Simulation summary

- low-density a-InGaZnO4 (ρ = 5.24 g/cm³), O atom (bonded to 1 Ga and 3 Zn; 3.46 Å from the defect) at interstitial H (charge -1; as a hydroxyl; nearest metals Ga at 2.5 Å, In at 2.8 Å, Zn at 3.1 Å, Ga at 3.2 Å and Zn at 5.4 Å): r²SCAN (remark: such values missed their lab check; a learned potential made the glass; it may ionize in a larger cell; metals trap two of the electrons, and in HSE06 such forms are almost never as stable as charge +1; includes a lasting rearrangement of the glass) quadrupole coupling C_Q of ¹⁷O 3.67 MHz, field-gradient asymmetry η 0.82
- amorphous SiO2 with 4.1 F per nm², etch step (*O)2SiF2 + H2O(g) → (*O)SiF2(OH) + *OH (H2O breaking the Si-O back bond), at the Si that starts bonded to F at 1.56, F at 1.58, O at 1.60 and O at 1.61 Å, whose 1.61 Å bond breaks, 1.45 nm² cell: RPBE//r²SCAN+rVV10 (remark: not checked against measurements; one patch of a glass that a learned potential made; one site of one small amorphous model; the surface is metastable, as it has a lower form) adsorption energy before reaction (negative if bound) 0.15 eV, reaction energy (from the separated reactants to the product) 0.28 eV, reaction energy (from the separated reactants to the product, at the best site found) -0.12 eV